Simulation summary

Crystal	System	Method	Remark	Result
N_O defect in a-In-Zn-O (In/Zn = 1/5)	at an O site originally bonded to Zn at 1.90 Å, Zn at 1.91 Å, Zn at 1.92 Å, In at 2.30 Å	HISS	a learned potential made the glass; not checked against measurements, and a related check on crystals missed; a single hole may be bound too weakly; one site in one model; may include the glass's own relaxation	effective correlation energy U -0.08 eV
near-surface B diffusion into the Si-terminated CoSi₂(111) slab	2.0 B atoms/nm², from its most stable site up to 2.58 Å deep to that 2.58 to 5.16 Å deep	rev-vdW-DF2	not checked against measurements; the thin clean slab is slightly more stable with its upper planes slid; metastable, as a structure with a displaced host atom lies over 1 eV lower	overall barrier (without zero-point energy) 0.52 eV; zero-point correction to the barrier -0.05 eV; rate prefactor (300 °C) 1.1e+13 s⁻¹
low-density amorphous InGaZnO₄ (4.75 g/cm³)	Ga atom (bonded to 4 O; 3.94 Å from the defect) at an O vacancy holding one H (charge +1; as H on metal; the missing O was bonded to 1 Ga and 2 Zn; nearest metals Ga at 1.8 Å, Zn at 2.1 Å, Zn at 2.8 Å, In at 3.1 Å and Ga at 3.7 Å)	HSE06 on r²SCAN geometries	such values missed their lab check; a learned potential made the glass; the sign means little, as η is near 1	quadrupole coupling C_Q of ⁷¹Ga 11.2 MHz
a-In–Ga–Zn–O with cation ratio In:Ga:Zn = 3:1:2	O atom (neighbours Ga at 1.90 Å (which has 4 O), Zn at 1.96 Å (3 O), Zn at 2.08 Å (4 O), In at 2.26 Å (5 O); 2.98 Å from the defect) at an O vacancy (charge +2; the missing O was bonded to 1 In and 2 Zn; nearest metals Zn at 2.2 Å, In at 2.6 Å, Zn at 2.9 Å, Zn at 3.2 Å and In at 3.2 Å)	HSE06 ΔSCF on r²SCAN geometries	not checked against measurements; a learned potential made the glass; without the cell's charged background, about 0.2 eV higher per unit of positive charge	core-level O 1s binding-energy shift (relative to its element's mean in the defect-free film) 1.27 eV
(Zn, Si) co-doped layered hexagonal Al₀.₇₅Sc₀.₂₅N with 2.08% Zn and 2.08% Si on the cation sites, layers held flat	stress-free, one quasi-random Al34Sc12SiZnN48 cell	DFT (LDA)	not checked against measurements	energy relative to the wurtzite phase 76.2 meV per formula unit
Ni(acac) adsorbed on Si-terminated NiSi2(111)	acac: acetylacetonate	rev-vdW-DF2	-	net Bader charge on the adsorbate -1.78 e; work function change on adsorption (one adsorbate per 1.15 nm²) -0.37 eV; highest harmonic wavenumber of the adsorbate 3067 cm-1
gas-phase reaction ReCl6 → ReCl5 + Cl	-	a collision-limit estimate on ωB97M(2)//PBE0-D3(BJ)	not checked against measurements; spin-orbit coupling is treated only roughly	log10 of an upper bound on the high-pressure rate constant in s⁻¹ (200 °C) 3.6; log10 of an upper bound on the high-pressure rate constant in s⁻¹ (300 °C) 6.0; log10 of an upper bound on the high-pressure rate constant in s⁻¹ (400 °C) 7.6
insertion reaction SiH₂I₂ + SiH₂ → SiH₃SiHI₂ in the gas phase	-	ωB97X-D3(BJ)	-	Hirshfeld charge on the less positive Si at the reaction site in the product 0.16 e; Hirshfeld charge on the more positive Si at the reaction site in the product 0.20 e
a-In–Ga–Zn–O with cation ratio In:Ga:Zn = 2:1:2	H atom (of a hydroxyl; nearest O at 0.983 and 1.97 Å; its O has Ga at 2.00 Å (which has 5 O), In at 2.22 Å (6 O), In at 2.26 Å (5 O)) at interstitial H (charge -1; as a hydroxyl; nearest metals Ga at 2.3 Å, In at 2.4 Å, Zn at 2.7 Å, In at 2.7 Å and Zn at 2.8 Å)	LAK on r²SCAN geometries	such values missed their lab check, which had only other elements; a learned potential made the glass; it may ionize in a larger cell; metals trap two of the electrons, and in HSE06 such forms are almost never as stable as charge +1	quadrupole coupling C_Q of ²H 0.242 MHz; field-gradient asymmetry η 0.01
bare (110) face of molybdenum	reaction BuCCH → C6H9* + H* (by C-H scission; BuCCH = 1-hexyne), 1.12 nm² cell	r²SCAN+rVV10	-	Bader charge of the reacting C atom at the transition state -0.83 e; Bader charge of the reacting H atom at the transition state -0.11 e
dimer-reconstructed Si(100)-(2×1) surface with each dimer atom capped by one F	etch step F2(g) → F (on a further Si) + F (on the site's own Si and its neighbour Si), with the surface's Si-Si parted (the first reaction of F2 near the Si-O back bond of (*O)(*Si)(*SiF)SiF; O inserted in one of its back bonds), 1.18 nm² cell	r²SCAN+rVV10	-	F-F distance at the transition state (a bond that the reaction breaks) 1.41 Å; lower bound on the transition state's imaginary frequency 36 cm-1
bare RuAl(110)	C atom (bonded to H and 2 C, and to Ru of the surface; one of 2 alike) of intact adsorbed CoCp2, coverage 1.00 per nm²	r²SCAN+rVV10	partly dissociated, with a bond stretched by over 18%; at best metastable, as a reacted form is lower	bond length C-H 1.09 Å; shortest bond length C-C 1.46 Å; longest bond length C-C 1.47 Å; bond length C-Ru (to the surface) 2.16 Å; height above the adsorbate-free surface's top heavy atom 2.3 Å